Computed values

crystal, symmetry, system, method, remark, result
LaLuTa2O8, C2, -, WC, doubtful: it includes the strain energy of another functional's geometry, formation energy per atom -3.34 eV atom⁻¹
BaSr2Si6, R-3, -, r²SCAN, -, formation energy per atom -0.41 eV atom⁻¹
Gd2BiO2, I4/mmm, "+1% uniaxial strain along [001], other dimensions held", BEEF-vdW, -, "DOS near EF (about ±0.2 eV) 0.166 states/eV per atom; spin polarization near the Fermi level -20.64 %; maximum site-projected spin moment 6.741 μ_B; ΔE vs. the undeformed cell 0.362 meV per atom; uniaxial stress (+ tensile, − compressive) 0.875 GPa"
RhTaO₄, Cmmm, -, GGA-PBEsol, doubtful, isotropically averaged Drude plasma energy 2.027 eV